First-principles data

| crystal | case | method | result |
|---|---|---|---|
| 4H-CSi | Fe_Si, 4H polytype, hexagonal (h) Si site, charge +1, 1 unpaired electron | DFT (r2SCAN) | distance between Fe and its 4 nearest C neighbours 1.89 angstrom; harmonic iron–carbon stretch constant for the 4 closest carbon atoms 9.3 eV/Å² |
| diamond (C) | Fe_i, charge -2 | DFT (r2SCAN) | shortest Fe–C interatomic distance 1.68 angstrom; bond-stretching force constant k between Fe and its nearest C neighbor 36.9 eV/Å²; 2nd to 3rd shortest Fe–C interatomic distance 1.79 angstrom; k_stretch(Fe–C) for the 2nd–3rd closest C atoms to Fe 22.1 eV/Å²; 4th shortest Fe–C interatomic distance 1.80 angstrom; bond-stretching force constant k between Fe and its 4th closest C atom 20.9 eV/Å² |